1. decomposition of surface-bound Rh(CH2CHCH2)3 to surface-bound Rh(CH2CHCH2)2(CH2CHCH) and H on Rh(111) with 10.2 coadsorbed O atoms per nm², supercell area of 1.57 nm²: rev-vdW-DF2 (remark: this method missed its lab check on clean surfaces' barriers; any barrier to entering the layer is left out) transition-state energy referenced to the vapour-phase reactant -0.70 eV